single Ru adatom on Bi-substituted Cu(111) (Bi in 1/4 of the top layer) / r2SCAN+rVV10 (remark: the adatom is metastable, as it's lower once it enters or rearranges the surface; functionals disagree on its spin; the added element's arrangement is assumed) / adatom–Cu bond length (shortest) at the most stable site: 2.50 angstrom / had at the global-minimum site (zero at the clean surface's outermost atom): 0.93 angstrom / atoms-in-molecules (AIM) charge at the lowest-energy site: -0.07 e / adatom local spin magnetic moment, magnitude, by Hirshfeld analysis at the energetically most favourable site: 1.97 μB